Computed values

When the reaction [C2H5O]* + Hf(NMe2)4 → NMe2* + [C2H5O]Hf(NMe2)3 (Hf(NMe2)4 = tetrakis(dimethylamido)hafnium) at a full inhibitor layer of ethanol (bound by EtOH + OH* → C2H5O* + H2O; 5.7 per nm²), less one molecule per cell, on wz-CoO(0001) with 5.7 bridging OH nm⁻², as a model of the native oxide on cobalt (1.40 nm² supercell) is calculated with optB88-vdW//r2SCAN+rVV10 (remark: not checked against measurements; in the adsorbed product the ligand only bridges to the surface; other bonds change too; this method nearly closes the oxide's gap), the reaction energy (from the separated reactants to the adsorbed products) is -0.35 eV.

We ran rev-vdW-DF2//r2SCAN+rVV10 on the reaction RuEt(CO)2* + H2 → RuH(CO)2* + C2H6 on Cu2O(100) with 5.6 bridging OH per nm² (a model of copper's native oxide), carrying the product of O-H* + RuCpEt(CO)2 → O-RuEt(CO)2* + CpH (1.43 nm² cell) (remark: not checked against measurements; its electronic state is in doubt; the path was followed in a higher electronic state; the precursor's own reaction is doubtful) and found that its reaction energy (from the separated reactants to the adsorbed products) is 0.30 eV and its desorption energy of the gaseous product is 0.27 eV.

We ran r2SCAN+rVV10 on the reaction O-H* + MoCl5 → O-MoCl4* + HCl at a full inhibitor layer of 3-hexyne (bound by hexyne + H* → C6H11*; 2.7 per nm²), less one molecule per cell, on native oxide of tungsten, modeled as amorphous WO₃ with 4.1 OH per nm² (1.46 nm² supercell) (remark: not checked against measurements; one patch of a glass that a learned potential made) and found that its reaction energy (from the separated reactants to the separated products) is 0.42 eV.

We ran RPBE//r2SCAN+rVV10 on the reaction O-H* + HfCp(OMe)3 → O-Hf(C5H5)(OMe)2* + MeOH (HfCp(OMe)3 = (cyclopentadienyl)trimethoxohafnium) on disordered RuO₂ adlayer on Ru(0001) with surface OH coverage of 3.8 per nm² (model of native RuOx on Ru) (1.57 nm² supercell) (remark: not checked against measurements; a structure isn't fully relaxed; its electronic state is in doubt; one patch of a glass that a learned potential made; the path is probably at a poor site) and found that its reaction energy (from the separated reactants to the adsorbed products) is 0.43 eV and its desorption energy of the gaseous product is 0.13 eV.

When the reaction Ru(EtCp)2 → Ru(EtCp)* + EtCp* (Ru(EtCp)2 = bis(ethylcyclopentadienyl)ruthenium) at a full inhibitor layer of 1-hexene (bound by BuCHCH2 → C6H11* + ½ H2; 2.7 per nm²), less one molecule per cell, on bare (111) face of copper (1.48 nm² supercell) is calculated with optB88-vdW//r2SCAN+rVV10 (remark: not checked against measurements; the inhibitors move aside, over an unknown barrier), the reaction energy (from the separated reactants to the adsorbed products) is 0.63 eV.

We ran r2SCAN+rVV10 on the reaction Co(C5H5)* + H2 → CoH(C5H5)* + H* (with that H on an atom that held the fragment) on amorphous Al₂O₃ surface with an OH density of 7.2 nm⁻² and chemisorbed O-Co(C₅H₅)* formed when cobaltocene reacts at O-H* and releases CpH (1.11 nm² supercell) (remark: not checked against measurements; its electronic state is in doubt; one patch of a glass that a learned potential made; the precursor's own reaction is doubtful; the product is barely a minimum; the reference surface isn't in its lowest form; the slab has a lower form) and found that its reaction energy (from the separated reactants to the adsorbed products) is 0.17 eV.

When the reaction [C4H10N]* + MoCl5 → Cl* + [C4H10N]MoCl4* at a full inhibitor layer of butylamine (bound by BuNH2 → C4H10N* + ½ H2; 5.6 per nm²), less one molecule per cell, on clean TiN(100) surface (1.78 nm² supercell) is calculated with rev-vdW-DF2//r2SCAN+rVV10 (remark: not checked against measurements; in the adsorbed product the ligand only bridges to the surface), the reaction energy (from the separated reactants to the adsorbed products) is -2.29 eV.

We ran optB88-vdW//r2SCAN+rVV10 on the reaction Ru(cymene)(chd·H)* + H2 → RuH(cymene)* + chd·H2 on amorphous SiO2 with 4.1 OH per nm², carrying the product of O-H* + Ru(cymene)(chd) → O-Ru(cymene)(chd·H)* (1.45 nm² cell) (remark: not checked against measurements; a structure isn't fully relaxed; one patch of a glass that a learned potential made; the precursor's own reaction is doubtful; the slab has a lower form) and found that its reaction energy (from the separated reactants to the adsorbed products) is 0.92 eV, its reaction energy (from the separated reactants to the separated products) is 1.12 eV and its desorption energy of the gaseous product is 0.20 eV.

We ran ωB97M-V//r2SCAN+rVV10 on the reaction Ru(cymene)(chd·H)* + H2 → RuH(cymene)* + chd·H2 on hydroxylated monoclinic ZrO2(-111), with 4.5 bridging OH per nm², carrying the product of O-H* + Ru(cymene)(chd) → O-Ru(cymene)(chd·H)* (1.33 nm² supercell) (remark: not checked against measurements) and found that its reaction energy (from the separated reactants to the adsorbed products) is 0.24 eV, its reaction energy (from the separated reactants to the separated products) is 1.33 eV and its desorption energy of the gaseous product is 1.09 eV.

We ran optB88-vdW//r2SCAN+rVV10 on the reaction MoO2Cl2 → MoO2Cl* + Cl* at a full inhibitor layer of (dimethylamino)trimethylsilane (bound by SiMe3(NMe2) → SiC3H9* + C2H6N*; 1.2 per nm²), less one molecule per cell, on W(110) with a (2×1) array of threefold-coordinated O adatoms at a coverage of 0.5 ML (1.70 nm² supercell) (remark: not checked against measurements) and found that its reaction energy (from the separated reactants to the adsorbed products) is -2.28 eV.

When the reaction Si-H* + MoCl5 → Si-Cl* + MoHCl4 on 4H-SiC(0001) with 1 ML of H (one atop each surface Si) (0.98 nm² supercell) is calculated with HSE06-D3(BJ)//r2SCAN+rVV10 (remark: not checked against measurements; on the hexagonally stacked one of this polytype's two terraces), the reaction energy (from the separated reactants to the adsorbed products) is -1.08 eV, the reaction energy (from the separated reactants to the separated products) is -0.52 eV and the desorption energy of the gaseous product is 0.56 eV.

When the reaction MoF6 → MoF5* + F* on GaN(0001) with θ(OH) = 0.75 and θ(H₂O) = 0.25 per top-layer Ga atom (1.05 nm² supercell) is calculated with rev-vdW-DF2//r2SCAN+rVV10 (remark: not checked against measurements; other bonds change too; the polar slab has an unscreened field; the slab has a lower form), the reaction energy (from the separated reactants to the adsorbed products, with the surface annealed) is -1.59 eV.